Computed values

Compound, Space group, System, Method, Remark, Result
(10-10) LiYCu2P2 surface, #164, 3.4 Å thick film, HISS, doubtful, electron affinity 3.80 eV
(100) NaAcPb2S4 surface, #139, 14.8 Å thick film, BEEF-vdW, -, ionization energy 4.60 eV
MgPb2I6, #12, -, MACE-MPA-0+D3(BJ) (machine-learned potential), -, volume 39.7 Å³/atom
CdHgS2, R-3m, "(10-10) surface, 5.9 Å film", PBEsol+D3(BJ), -, electron affinity 4.18 eV